Simulation summary

Q: What does PBEsol in Quantum ESPRESSO on r²SCAN+rVV10 geometries give for a freestanding HfO2 thin film with (111) orientation and 5 cation layers derived from the R3 bulk structure (indexed on a 5.1 × 5.1 × 5.1 Å cell, in-plane lattice relaxed, with areas as cut, bare, faces named by its polarization as cut) (remark: not checked against measurements; the film left that phase as it relaxed, and what it became depends on the search)?
A: The excess energy per surface area (mean of both faces, relative to the crystal) is 0.918 J/m².

Task: estimate the r²SCAN+rVV10 result for a free-standing (100) slab of tetragonal (P42/nmc) ZrO2 with 8 cation layers (indexed on a 3.6 × 3.6 × 5.2 Å cell, at +3% biaxial strain, bare) (remark: not checked against measurements; the film left that phase as it relaxed, and what it became depends on the search).
Answer: excess energy per surface area (mean of both faces, relative to the equally strained crystal) 1.559 J/m², energy relative to the bulk monoclinic (P21/c) phase without strain 593.4 meV per cation and magnitude of the difference between its faces' vacuum levels 0.00 eV

Q: What does PBEsol on r²SCAN+rVV10 geometries give for a freestanding (101)-oriented Hf0.5Zr0.5O2 thin film 8 cation layers thick, cut from the ferroelectric orthorhombic Pca2_1 phase (polar axis c, Hf and Zr in alternate planes, with 3 H2O taken up on each face per 37 Å² cell) (remark: not checked against measurements; includes the effect of the field from its faces' net charge; it may have no barrier to the lower form; only metastable)?
A: The excess energy per surface area (mean of both faces, relative to the crystal and free H2O at 0 K) is 0.001 J/m² and the energy relative to the bulk monoclinic (P21/c) phase and free H2O at 0 K is 55.6 meV per cation.